Task: estimate the SevenNet-0 (machine-learned potential) result for RuCo₂Ni₂Si₁₀ (space group No. 107).
Answer: cell volume per atom 13.5 Å³ per atom

Q: What does r2SCAN+D3(BJ) give for Ga4Se3S (space group P3m1) (-2% biaxial strain in the (0001) plane)?
A: The calculated min. direct gap is 1.873 eV.

Task: estimate the PBE result for ordered AlSb₀.₅As₀.₅ (space group No. 115).
Answer: enthalpy of formation -0.30 eV per atom

Q: What does PBE give for Tl₆SiGeF₁₄ (space group No. 65)?
A: The calculated band gap is 3.52 eV.

Q: What does WC give for CdI2-type HfS₂?
A: The calculated min. direct gap is 1.724 eV.

Task: estimate the PBEsol result for Re4S5Se3 (space group Pm).
Answer: calculated band gap 0.00 eV

Task: estimate the PBE+D3(BJ) result for ordered Al₀.₅Ga₀.₅N (space group No. 123) (-0.5% uniaxial strain along [110]).
Answer: ε(0) 30.1

Task: estimate the PBE result for Sr2TiTaO6 (space group P4/mmm).
Answer: cell volume per atom 12.9 Å³ per atom

Experimentally, LaNbO4 (C2/c) has a bulk modulus of 111 GPa.
Q: What does MACE-MPA-0 (machine-learned potential) give for LaNbO4 (space group P2/c)?
A: The incompressibility is 127 GPa.

Task: estimate the PBEsol result for half-Heusler ZrCoBi (-1% uniaxial strain along [001]).
Answer: minimum optical phonon frequency ω_min at the Γ point (imaginary modes negative) 177.4 cm⁻¹, mean clamped-ion dielectric constant 20.02 and directionally averaged long-wavelength refractive index 4.475

Experiment gives unstrained AgBr (Fm-3m) a hole mass of 1.1 m_e.
Q: What does PW91 give for rock-salt AgBr (space group No. 225) (+1% biaxial strain in the (111) plane, other dimensions held) (remark: doubtful)?
A: The harmonic mean of the directional hole effective masses is 0.591 m_0.

Task: estimate the rigid-ion Morse (force field) result for Ni₄SiGeO₈ (space group No. 216) (-3% biaxial strain in the (001) plane).
Answer: ΔE vs. the undeformed cell 19.08 meV/atom and avg. in-plane stress (+ = tension) -11.02 GPa

Experimentally, SiO2 (stishovite (rutile structure), P42/mnm) at ambient pressure has a C44 of 252 GPa (298 K).
Q: What does PET-OMat-S (machine-learned potential) give for stishovite (SiO2) (space group P42/mnm) (at 5 GPa)?
A: The second-order elastic constant C44 is 238.2 GPa.

Q: What does PBEsol give for ordered Sc₀.₅Al₀.₅N (space group No. 12) (+3% biaxial strain in the (001) plane)?
A: The ε(0) is 87.6.

Q: What does PBEsol give for Ag₂AuSn (space group No. 225) (on the lattice of Ag2NiSn)?
A: The calculated band gap is 0.00 eV.

Task: estimate the PBEsol result for PtPdVSi (space group No. 26).
Answer: enthalpy of formation -0.39 eV per atom

Task: estimate the PBE result for Ag2ZnSiS4 (space group I-42m).
Answer: cell volume per atom 21.3 Å³ per atom

Task: estimate the PET-OMat-S (machine-learned potential) result for Ni₂AuIn₃ (space group No. 65) (+2% uniaxial strain along [010], other dimensions held).
Answer: ΔE vs. the undeformed cell 3.405 meV/atom and stress along the uniaxial loading direction (positive for tension) 2.764 GPa

Q: What does PBE give for a free-standing 2D crystal of MnGaAlTe₄ (remark: doubtful)?
A: The electron work function is 3.95 eV.

Q: What does PBE0 give for TiSnSe₄ (space group No. 119) (remark: doubtful: the step to a band edge, which was taken from another method's bands, may not hold here)?
A: The calculated min. direct gap is 1.475 eV.

Q: What does PBE+U give for TlCrV₂O₈ (space group No. 11)?
A: The net spin moment is 0.08 Bohr magnetons per atom.

Task: estimate the PBE result for In₃AsSb₂ (space group No. 139).
Answer: unit-cell parameter a 4.258 angstrom, c-axis length 18.07 angstrom, crystal density 6.718 g/cm3, mean nearest-neighbour distance 2.926 angstrom, minimum first-shell distance around In 2.835 angstrom and first-shell In bond distance (max.) 3.153 angstrom

Q: What does PBEsol give for CuInC₂O₆ (space group No. 148)?
A: The Hill-averaged shear modulus GH is 16.47 GPa, the VRH Young's modulus is 46.76 GPa, the second-order elastic constant C11 is 175.0 GPa, the second-order elastic constant C12 is 98.15 GPa and the second-order elastic constant C13 is 66.94 GPa.

Q: What does rSCAN give for K2Te (space group Fm-3m) (+0.5% biaxial strain in the (110) plane)?
A: The calculated min. direct gap is 2.450 eV.